Computed values

The neutral copper vacancy (site 2 of 4) in Cu7InO4 [P2/m] (24-atom supercell) was studied in GGA-PBEsol, where its mean radial displacement of the defect's first coordination shell (positive outward) equals 0.031 Å and its maximum change in position of a host atom equals 0.236 Å.
Within GGA-PBEsol, the neutral aluminum vacancy (site 1 of 3) in ordered Ta0.5Nb0.5Al3 [Cmmm] (biaxial ε_∥ = -0.75% on (010) ≡ {001}_tet, 32 atoms/cell) is found to have a mean radial displacement of the defect's first coordination shell (positive outward) of -0.030 Å and a maximum change in position of a host atom of 0.060 Å.
The neutral silicon vacancy (site 3 of 6) in ordered Ge0.25Si0.75 [R3m] (32-atom supercell) was studied in GGA-PBEsol (remark: doubtful: the cell, or its vacuum, may be too small for this result), where its mean radial displacement of the defect's first coordination shell (positive outward) equals 0.184 Å and its maximum change in position of a host atom equals 0.846 Å.
Within rVV10, a neutral B vacancy (site 2 of 2) in BN [P-6m2] (48-atom cell) is found to have a mean radial displacement of the defect's first coordination shell (positive outward) of 0.074 Å and a maximum change in position of a host atom of 0.074 Å.
Within r²SCAN, neutral cadmium on the sulfur site in stannite copper cadmium tin sulfide (32-atom supercell) is found to have a mean radial displacement of the defect's first coordination shell (positive outward) of 0.299 Å and a maximum change in position of a host atom of 0.607 Å.
Within r²SCAN, a neutral Y vacancy (6-fold site) in Y3C2I [P-3m1] (24-atom cell) is found to have a mean radial displacement of the defect's first coordination shell (positive outward) of 0.127 Å and a maximum change in position of a host atom of 0.127 Å.
Within GGA-PBE, the neutral magnesium vacancy (6-fold site) in magnesium metagermanate [P1] (30-atom supercell) is found to have a mean radial displacement of the defect's first coordination shell (positive outward) of 0.176 Å and a maximum change in position of a host atom of 0.434 Å.
Within GGA-PBEsol, the neutral oxygen vacancy (site 2 of 4) in ordered Cd0.25Zn0.75O [P3m1] (32-atom supercell) is found to have a mean radial displacement of the defect's first coordination shell (positive outward) of -0.141 Å and a maximum change in position of a host atom of 0.317 Å.
Within GGA-PBEsol, the neutral indium vacancy (site 1 of 3) in ordered In0.5Ga0.5N [P3m1] (36-atom supercell) is found to have a mean radial displacement of the defect's first coordination shell (positive outward) of 0.083 Å and a maximum change in position of a host atom of 0.192 Å.
Within GGA-PBEsol, the neutral oxygen vacancy (site 4 of 6) in Zn2MnMg3O6 [P3m1] (36-atom supercell) (remark: not the ground state) is found to have a mean radial displacement of the defect's first coordination shell (positive outward) of -0.222 Å and a maximum change in position of a host atom of 0.361 Å.
Neutral indium on the antimony site in ordered InP0.5Sb0.5 [P-4m2] (32-atom supercell) was studied in GGA-PBEsol, where its mean radial displacement of the defect's first coordination shell (positive outward) equals -0.016 Å and its maximum change in position of a host atom equals 0.197 Å.
Neutral platinum on the sulfur site in PtSTe [P3m1] (27-atom supercell) was studied in PBE+D3(BJ), where its mean radial displacement of the defect's first coordination shell (positive outward) equals 0.048 Å and its maximum change in position of a host atom equals 0.181 Å.
Within rVV10, a neutral Te vacancy (next to 3 W) in WMoTe4 [P-6m2] (24-atom cell) is found to have a mean radial displacement of the defect's first coordination shell (positive outward) of -0.225 Å and a maximum change in position of a host atom of 0.275 Å.
Within GGA-PBE, the neutral phosphorus vacancy (next to 1 Ga and 3 In) in Ga3In2P3As2 [Cm] (30-atom supercell) is found to have a mean radial displacement of the defect's first coordination shell (positive outward) of -0.211 Å and a maximum change in position of a host atom of 0.436 Å.
Neutral arsenic on the aluminum site in AlGa5As6 [R3] (48-atom supercell) was studied in GGA-PBE, where its mean radial displacement of the defect's first coordination shell (positive outward) equals 0.128 Å and its maximum change in position of a host atom equals 0.129 Å.
Within GGA-PBEsol, the neutral selenium vacancy in Zn3Mg3S5Se [P3m1] (48-atom supercell) is found to have a mean radial displacement of the defect's first coordination shell (positive outward) of -0.248 Å and a maximum change in position of a host atom of 0.603 Å.
The neutral cadmium vacancy in ordered Cd0.5Hg0.5I2 [P-4m2] (24-atom supercell) was studied in PBE+D3(BJ), where its mean radial displacement of the defect's first coordination shell (positive outward) equals -0.355 Å and its maximum change in position of a host atom equals 0.997 Å.
Within GGA-PBE, neutral zinc on the antimony site (site 2 of 3) in ZnNiLa2Sb4 [P-4m2] (32-atom supercell) is found to have a mean radial displacement of the defect's first coordination shell (positive outward) of -0.003 Å and a maximum change in position of a host atom of 0.130 Å.
Within GGA-PBEsol, the neutral niobium vacancy (site 1 of 3) in ordered Ta0.25Nb0.75N [Pmm2] (32-atom supercell) is found to have a mean radial displacement of the defect's first coordination shell (positive outward) of 0.105 Å and a maximum change in position of a host atom of 0.136 Å.
Neutral molybdenum on the tungsten site in MoWSSe3 [P3m1] (24-atom supercell) was studied in rev-vdW-DF2, where its mean radial displacement of the defect's first coordination shell (positive outward) equals -0.003 Å and its maximum change in position of a host atom equals 0.006 Å.
Within GGA-PBEsol, neutral copper on the lithium site in In2CuLiSe4 [I-4] (32-atom supercell) is found to have a mean radial displacement of the defect's first coordination shell (positive outward) of -0.095 Å and a maximum change in position of a host atom of 0.096 Å.
Within PBE+D3(BJ), the neutral sulfur vacancy (next to 3 Mo) in ordered W0.5Mo0.5S2 [P-6m2] (24-atom supercell at +2% (0001) epitaxial strain) is found to have a mean radial displacement of the defect's first coordination shell (positive outward) of -0.018 Å and a maximum change in position of a host atom of 0.045 Å.
A neutral P vacancy (site 2 of 6) in In4Ga3P6As [Cm] (28-atom cell) was studied in r²SCAN, where its mean radial displacement of the defect's first coordination shell (positive outward) equals -0.163 Å and its maximum change in position of a host atom equals 0.457 Å.
Within GGA-PBE, neutral copper on the aluminum site (next to 12 Al) in Al7Cu [Cmmm] (32-atom supercell) is found to have a mean radial displacement of the defect's first coordination shell (positive outward) of -0.041 Å and a maximum change in position of a host atom of 0.056 Å.
The neutral lead vacancy in rock-salt lead selenide (32-atom supercell) was studied in rev-vdW-DF2, where its mean radial displacement of the defect's first coordination shell (positive outward) equals 0.016 Å and its maximum change in position of a host atom equals 0.066 Å.
Neutral tantalum on the aluminum site (site 6 of 6) in Al12NbTa2Ti [Pmmm] (32-atom supercell) was studied in GGA-PBE, where its mean radial displacement of the defect's first coordination shell (positive outward) equals 0.004 Å and its maximum change in position of a host atom equals 0.051 Å.
Within PBE+D3(BJ), a neutral Se vacancy (site 2 of 4) in In3GaSe4 [P3m1] (32-atom cell) is found to have a mean radial displacement of the defect's first coordination shell (positive outward) of -0.276 Å and a maximum change in position of a host atom of 0.281 Å.
The neutral sulfur vacancy (site 2 of 3) in ordered ZrS1.5Se0.5 [P3m1] (24-atom supercell) was studied in PBE+D3(BJ), where its mean radial displacement of the defect's first coordination shell (positive outward) equals 0.075 Å and its maximum change in position of a host atom equals 0.079 Å.
The neutral nitrogen vacancy (next to 4 Hf and 2 Ti) in ordered Hf0.5Ti0.5N [P4/mmm] (32-atom supercell) was studied in LDA, where its mean radial displacement of the defect's first coordination shell (positive outward) equals 0.042 Å and its maximum change in position of a host atom equals 0.073 Å.
Within GGA-PBEsol, the neutral tin vacancy in SnSi2O6 [C2/c] (36-atom supercell) is found to have a mean radial displacement of the defect's first coordination shell (positive outward) of 0.038 Å and a maximum change in position of a host atom of 0.513 Å.
Within GGA-PBE, a neutral N vacancy in Ti4Al2CN [P-3m1] (32-atom cell) is found to have a mean radial displacement of the defect's first coordination shell (positive outward) of 0.059 Å and a maximum change in position of a host atom of 0.061 Å.
The neutral barium vacancy (site 2 of 2) in SnHf2Ba3O9 [P-3m1] (30-atom supercell) was studied in GGA-PBE, where its mean radial displacement of the defect's first coordination shell (positive outward) equals 0.044 Å and its maximum change in position of a host atom equals 0.089 Å.